{"compound": "InAlPAs", "space_group": "P3m1", "system": "(11-20) surface, 6.1 Å film", "method": "HSE06", "VBM depth below vacuum [eV]": 5.89}
{"compound": "CrCuSe2", "space_group": "R3m", "system": "(11-20) face, d_slab = 3.7 Å", "method": "vdW-DF2", "DOS within ~0.2 eV of EF [states/eV per atom]": 0.439, "spin polarisation in the vicinity of the Fermi level [%]": 100, "largest local magnetic moment (spin contribution) [μ_B]": 3.074}
{"compound": "TiMoN2", "space_group": "P-3m1", "system": "(10-10) surface, 9.7 Å film", "method": "PET-OMat-S (machine-learned potential)", "surface energy per unit area [J/m²]": 1.52}
{"compound": "Mg6AsP3", "space_group": "R-3m", "method": "PW91", "formation energy [eV/atom]": -0.53}